DFT results

BaZnGeSe4 [Ama2] by DFT (r2SCAN) => volume per atom 29.3 Å3/atom
Ba2MgO3 [C2/c] by DFT (r2SCAN) => volumetric mass density 5.43 g cm⁻³, decomposition energy ΔEd (compound minus competing phases) 31 meV/atom, cohesive energy Ec 5.18 eV/atom
ZrBe13 [Fm-3c] by DFT (r2SCAN) => magnetic moment 0.00 μB per atom
CuPt-type In0.5Ga0.5P by hybrid DFT (HSE06) => computed band gap Eg 1.48 eV [experiment: band gap = 1.8 eV (CuPt-ordered, 298 K, approximate, spontaneously ordered sample)]
kesterite Ag2ZnGeS4 [I-4], temperature: 300 by hybrid DFT (HSE06) => c-axis κl at room temperature obtained by solving the BTE at the HSE06 level 1.03 W/m-K
ordered AgAlTe0.5S1.5 [C2] by derived from AMSET without the carriers' screening of phonons (r²SCAN's bands fitted to HSE06's, with spin-orbit coupling), and from the phonons' Boltzmann equation (r²SCAN) => ZT_max (n-type, T = 900 K, κph scaled from 300 K) 0.956
Sr3Hg2In9 [Immm] by DFT (r2SCAN) => E_form -0.43 eV/atom
V3MoO6 [R3], (10-14) surface by r²SCAN+rVV10 => surface energy per unit area 2.01 J m-2